Relaxed structures from a DFT study of these cases:
- Hf in place of one Sc atom in the top plane of the Sc-terminated ScSi(010) surface; axes c < a < b
- Hf in place of one Sc atom 2.6 Å below the Sc-terminated ScSi(010) surface; axes c < a < b
- Hf in place of one Sc atom 4.8 Å below the Sc-terminated ScSi(010) surface; axes c < a < b

They can include metastable forms, forms that only their symmetry keeps from distorting, and reference structures, such as a clean host or a free molecule. Many lattices were held, and may come from another functional. Learned potentials proposed many of the starting structures, and made any amorphous part.

A slab (1 Hf, 23 Sc and 24 Si atoms), relaxed in rev-vdW-DF2 with the first 16 atoms held:
48
Lattice="7.9506 0 0 -3.9753 7.3165 0 0 0 26.1" pbc="T T F"
Sc 1.988 2.744 5.5
Sc 5.963 2.744 5.5
Sc -1.988 6.402 5.5
Sc 1.988 6.402 5.5
Si 0 0.915 6.062
Si 3.975 0.915 6.062
Si 0 4.573 6.062
Si 3.975 4.573 6.062
Si 0 2.744 7.682
Si 3.975 2.744 7.682
Si 0 6.402 7.682
Si 3.975 6.402 7.682
Sc 1.988 0.915 8.244
Sc 5.963 0.915 8.244
Sc -1.988 4.573 8.244
Sc 1.988 4.573 8.244
Sc -0.002 2.744 10.428
Sc 3.973 2.744 10.428
Sc -0.002 6.402 10.428
Sc 3.973 6.402 10.428
Si 1.985 0.915 10.997
Si 5.961 0.915 10.997
Si -1.99 4.574 10.999
Si 1.985 4.571 10.999
Si 1.985 2.744 12.607
Si 5.96 2.745 12.609
Si -1.991 6.402 12.607
Si 1.985 6.4 12.609
Sc -0.004 0.915 13.169
Sc 3.974 0.915 13.169
Sc -0.003 4.573 13.179
Sc 3.972 4.573 13.179
Sc 1.983 2.739 15.373
Sc 5.959 2.752 15.381
Sc -1.992 6.409 15.373
Sc 1.984 6.396 15.381
Si -0.013 0.915 15.901
Si 3.98 0.915 15.901
Si -0.004 4.574 15.935
Si 3.971 4.574 15.935
Si -0.003 2.739 17.627
Si 3.969 2.738 17.627
Si -0.006 6.408 17.628
Si 3.972 6.408 17.628
Hf 1.983 0.915 17.895
Sc 5.958 0.915 17.997
Sc -1.992 4.584 18.008
Sc 1.983 4.563 18.008

A slab (1 Hf, 23 Sc and 24 Si atoms), relaxed in rev-vdW-DF2 with the first 16 atoms held:
48
Lattice="7.9506 0 0 -3.9753 7.3165 0 0 0 26.1" pbc="T T F"
Sc 1.988 2.744 5.5
Sc 5.963 2.744 5.5
Sc -1.988 6.402 5.5
Sc 1.988 6.402 5.5
Si 0 0.915 6.062
Si 3.975 0.915 6.062
Si 0 4.573 6.062
Si 3.975 4.573 6.062
Si 0 2.744 7.682
Si 3.975 2.744 7.682
Si 0 6.402 7.682
Si 3.975 6.402 7.682
Sc 1.988 0.915 8.244
Sc 5.963 0.915 8.244
Sc -1.988 4.573 8.244
Sc 1.988 4.573 8.244
Sc -0.002 2.743 10.431
Sc 3.974 2.743 10.431
Sc -0.002 6.401 10.421
Sc 3.973 6.401 10.421
Si 1.986 0.917 11.006
Si 5.961 0.915 10.99
Si -1.99 4.571 10.99
Si 1.986 4.568 11.006
Si 1.985 2.743 12.638
Si 5.961 2.743 12.602
Si -1.99 6.393 12.594
Si 1.985 6.409 12.594
Sc 0.005 0.914 13.174
Sc 3.965 0.914 13.174
Sc 0.005 4.572 13.174
Sc 3.965 4.571 13.174
Hf 1.984 2.744 15.388
Sc 5.96 2.744 15.363
Sc -1.991 6.387 15.352
Sc 1.984 6.417 15.352
Si 0.003 0.916 15.899
Si 3.966 0.916 15.899
Si 0.002 4.571 15.899
Si 3.965 4.571 15.899
Si 0.001 2.744 17.59
Si 3.968 2.744 17.59
Si -0.003 6.402 17.583
Si 3.972 6.402 17.583
Sc 1.984 0.909 17.988
Sc 5.96 0.913 17.971
Sc -1.991 4.575 17.971
Sc 1.984 4.579 17.988

A slab (1 Hf, 23 Sc and 24 Si atoms), relaxed in rev-vdW-DF2 with the first 16 atoms held:
48
Lattice="7.9506 0 0 -3.9753 7.3165 0 0 0 26.1" pbc="T T F"
Sc 1.988 2.744 5.5
Sc 5.963 2.744 5.5
Sc -1.988 6.402 5.5
Sc 1.988 6.402 5.5
Si 0 0.915 6.062
Si 3.975 0.915 6.062
Si 0 4.573 6.062
Si 3.975 4.573 6.062
Si 0 2.744 7.682
Si 3.975 2.744 7.682
Si 0 6.402 7.682
Si 3.975 6.402 7.682
Sc 1.988 0.915 8.244
Sc 5.963 0.915 8.244
Sc -1.988 4.573 8.244
Sc 1.988 4.573 8.244
Sc -0.002 2.74 10.426
Sc 3.974 2.743 10.433
Sc -0.002 6.405 10.426
Sc 3.974 6.402 10.433
Si 1.986 0.915 10.995
Si 5.961 0.915 10.995
Si -1.985 4.572 10.996
Si 1.981 4.572 10.996
Si 1.979 2.746 12.615
Si 5.969 2.746 12.615
Si -1.982 6.4 12.615
Si 1.979 6.399 12.615
Sc -0.002 0.901 13.179
Sc 3.974 0.927 13.179
Hf -0.002 4.573 13.157
Sc 3.973 4.573 13.17
Sc 1.978 2.747 15.358
Sc 5.968 2.747 15.358
Sc -1.983 6.401 15.358
Sc 1.978 6.401 15.358
Si -0.003 0.905 15.922
Si 3.973 0.926 15.922
Si -0.003 4.574 15.875
Si 3.973 4.575 15.914
Si -0.002 2.749 17.576
Si 3.973 2.746 17.595
Si -0.002 6.399 17.576
Si 3.973 6.403 17.596
Sc 1.986 0.916 17.994
Sc 5.96 0.916 17.994
Sc -1.984 4.574 17.975
Sc 1.98 4.574 17.975
